Compound & Symmetry & System & Theory & Remark & Result \\
\hline
γ-TiCu & P4/nmm & - & DFT-LDA & - & near-Fermi-level density of states (DOS, window half-width ≈ 0.2 eV) 0.585 states/eV per atom; avg. Fermi velocity v_F 4.082 10⁵ m/s; relative total energy (P-6m2 phase taken as zero) -235.2 meV atom⁻¹ \\
tungsten phosphide WP & I41md, tetragonal & +1% uniaxial strain along [100] & DFT (PBE) & - & near-Fermi-level density of states (DOS, window half-width ≈ 0.2 eV) 0.521 states/eV per atom; avg. Fermi velocity v_F 4.867 10⁵ m/s \\
Sn2SbNbO6 & Pmm2, orthorhombic & - & optB86b-vdW & - & near-Fermi-level density of states (DOS, window half-width ≈ 0.2 eV) 0.237 states/eV per atom \\
TaNbN2 & P3m1 & - & TPSS & - & near-Fermi-level density of states (DOS, window half-width ≈ 0.2 eV) 0.250 states/eV per atom; avg. Fermi velocity v_F 3.374 10⁵ m/s \\
cadmium chromium sulfide CdCrS2 & R3m, rhombohedral & on the lattice of CdCrSe2 & r2SCAN meta-GGA & - & near-Fermi-level density of states (DOS, window half-width ≈ 0.2 eV) 0.588 states/eV per atom; avg. Fermi velocity v_F 2.497 10⁵ m/s; spin polarisation near the Fermi level 100 %; maximum atom-resolved spin moment 3.760 μB \\
HfTaSnO6 & Imm2 & - & LAK & - & near-Fermi-level density of states (DOS, window half-width ≈ 0.2 eV) 0.121 states/eV per atom \\
Ti5C2N3 & I4/mmm, tetragonal & +0.5% biaxial strain in the (110) plane & DFT (PBEsol) & - & near-Fermi-level density of states (DOS, window half-width ≈ 0.2 eV) 0.336 states/eV per atom; strain energy per atom 0.957 meV atom⁻¹; half-trace of the in-plane stress tensor (compression negative) 3.303 GPa \\
ordered Ba0.5Sr0.5RuO3 & Amm2, orthorhombic & -0.5% biaxial strain in the (010) plane & DFT (PBE) & - & near-Fermi-level density of states (DOS, window half-width ≈ 0.2 eV) 0.646 states/eV per atom; strain energy per atom 0.673 meV atom⁻¹; half-trace of the in-plane stress tensor (compression negative) -1.736 GPa \\
MoLaMnTlO6 & F-43m, cubic & on the lattice of TlMgLaMoO6 & DFT-LDA & - & near-Fermi-level density of states (DOS, window half-width ≈ 0.2 eV) 0.343 states/eV per atom; spin polarisation near the Fermi level 10.31 %; maximum atom-resolved spin moment 3.949 μB \\
Ni-Pd compound Ni3Pd & Fm-3m, cubic & - & DFT-LDA & - & near-Fermi-level density of states (DOS, window half-width ≈ 0.2 eV) 1.857 states/eV per atom; avg. Fermi velocity v_F 2.097 10⁵ m/s; spin polarisation near the Fermi level -55.77 %; maximum atom-resolved spin moment 0.596 μB \\
Ca-Mn-Pb compound CaMnPb & P4/nmm, tetragonal & - & LAK & not the ground state & near-Fermi-level density of states (DOS, window half-width ≈ 0.2 eV) 0.578 states/eV per atom; spin polarisation near the Fermi level -48.68 %; maximum atom-resolved spin moment 4.120 μB \\
ordered TaSe0.5S0.5 & P-6m2, hexagonal & - & r²SCAN+D3(BJ)-ATM & - & near-Fermi-level density of states (DOS, window half-width ≈ 0.2 eV) 0.608 states/eV per atom; avg. Fermi velocity v_F 5.603 10⁵ m/s \\
Fe2CoPt2Ir3 & Pmm2 & - & DFT (PBE) & - & near-Fermi-level density of states (DOS, window half-width ≈ 0.2 eV) 1.034 states/eV per atom; spin polarisation near the Fermi level 9.16 %; maximum atom-resolved spin moment 2.899 μB \\
niobium tungsten oxide NbWO4 & Cmmm, orthorhombic & +1% biaxial strain in the (001) plane & DFT (PBE) & - & near-Fermi-level density of states (DOS, window half-width ≈ 0.2 eV) 0.516 states/eV per atom; strain energy per atom 3.752 meV atom⁻¹; half-trace of the in-plane stress tensor (compression negative) 5.098 GPa \\
iron cobalt nickel germanide FeCo3Ni3Ge & P4mm, tetragonal & -3.6% uniaxial strain along [100] & DFT (PBEsol) & - & near-Fermi-level density of states (DOS, window half-width ≈ 0.2 eV) 0.945 states/eV per atom; spin polarisation near the Fermi level -35.38 %; maximum atom-resolved spin moment 2.499 μB; strain energy per atom 5.936 meV atom⁻¹; σ (uniaxial, tension positive) -4.723 GPa \\
La-Mn-Ag compound LaMn2Ag3 & P6/mmm, hexagonal & - & r2SCAN meta-GGA & - & near-Fermi-level density of states (DOS, window half-width ≈ 0.2 eV) 0.596 states/eV per atom; spin polarisation near the Fermi level -19.29 %; maximum atom-resolved spin moment 3.974 μB \\
Janus PtSSe & P3m1 & +2.4% biaxial strain in the (0001) plane & PBE+D3(BJ) & doubtful & near-Fermi-level density of states (DOS, window half-width ≈ 0.2 eV) 0.161 states/eV per atom \\
indium iron aluminum oxide In2FeAlO6 & C2/m, monoclinic & - & DFT (PBEsol) & - & near-Fermi-level density of states (DOS, window half-width ≈ 0.2 eV) 0.405 states/eV per atom; spin polarisation near the Fermi level -63.94 % \\
HfAl & P-6m2 & - & vdW-DF-cx & - & near-Fermi-level density of states (DOS, window half-width ≈ 0.2 eV) 1.055 states/eV per atom; avg. Fermi velocity v_F 3.808 10⁵ m/s \\
AuPdZn2 & Fm-3m & - & PW91 & - & near-Fermi-level density of states (DOS, window half-width ≈ 0.2 eV) 0.319 states/eV per atom; avg. Fermi velocity v_F 11.26 10⁵ m/s \\
ordered PdGe0.25Si0.75 & R3, rhombohedral & - & DFT-LDA & - & near-Fermi-level density of states (DOS, window half-width ≈ 0.2 eV) 0.301 states/eV per atom \\
Nb-Sn compound Nb3Sn & Pm-3m, cubic & at 3 GPa & DFT-LDA & - & near-Fermi-level density of states (DOS, window half-width ≈ 0.2 eV) 1.009 states/eV per atom; avg. Fermi velocity v_F 3.095 10⁵ m/s \\
SrAl4 & I4/mmm & -1.5% biaxial strain in the (110) plane & r²SCAN+D4 & - & near-Fermi-level density of states (DOS, window half-width ≈ 0.2 eV) 0.232 states/eV per atom \\
In-Al compound InAl2 & I4/mmm, tetragonal & at 12 GPa & r²SCAN+rVV10 & - & near-Fermi-level density of states (DOS, window half-width ≈ 0.2 eV) 0.372 states/eV per atom \\
Mn-Fe compound MnFe4 & I4/mmm, tetragonal & - & LAK & - & near-Fermi-level density of states (DOS, window half-width ≈ 0.2 eV) 0.626 states/eV per atom; spin polarisation near the Fermi level -54.79 %; maximum atom-resolved spin moment 3.150 μB \\
Ni-Zn compound Ni4Zn & R-3m, rhombohedral & -1.6% uniaxial strain along [0001] & DFT (PBE) & - & near-Fermi-level density of states (DOS, window half-width ≈ 0.2 eV) 1.404 states/eV per atom; spin polarisation near the Fermi level -62.99 %; maximum atom-resolved spin moment 0.619 μB; strain energy per atom 2.425 meV atom⁻¹; σ (uniaxial, tension positive) -4.420 GPa \\
tantalum niobium vanadium nitride TaNbVN3 & Amm2, orthorhombic & - & r2SCAN meta-GGA & - & near-Fermi-level density of states (DOS, window half-width ≈ 0.2 eV) 0.105 states/eV per atom \\
FeB-type TiSi & Pnma & at 5 GPa & DFT (PBE) & - & near-Fermi-level density of states (DOS, window half-width ≈ 0.2 eV) 0.297 states/eV per atom \\
Cu4LiPAs2 & P4/mmm, tetragonal & at 4 GPa & DFT (PBEsol) & - & near-Fermi-level density of states (DOS, window half-width ≈ 0.2 eV) 0.454 states/eV per atom \\
Sc-V-Zn compound ScVZn2 & P4/mmm, tetragonal & on the lattice of ScVCu2 & DFT (PBE) & - & near-Fermi-level density of states (DOS, window half-width ≈ 0.2 eV) 0.868 states/eV per atom; avg. Fermi velocity v_F 1.666 10⁵ m/s \\
ordered W0.5Mo0.5N & Pmm2, orthorhombic & - & LDA (VWN) & - & near-Fermi-level density of states (DOS, window half-width ≈ 0.2 eV) 0.531 states/eV per atom \\
manganese bismuth indium telluride MnBiInTe4 & - & two-dimensional structure & rSCAN & - & near-Fermi-level density of states (DOS, window half-width ≈ 0.2 eV) 0.119 states/eV per atom; spin polarisation near the Fermi level 82.51 %; maximum atom-resolved spin moment 4.250 μB \\